DFT results

crystal & space group & case & theory & mean atomic volume [A^3/atom] \\
\hline
SrNb2C2 & P2/m, No. 10 & +1% biaxial strain parallel to (010) & r2SCAN & 17.8 \\
Zn3SSeTe & P3m1, No. 156 & - & PBEsol & 23.0 \\
cubic perovskite CsCaF3 & - & +3% biaxial strain parallel to (001) & PBE & 20.1 \\
Ge3Si3N8 & R-3m & - & PBE & 9.3 \\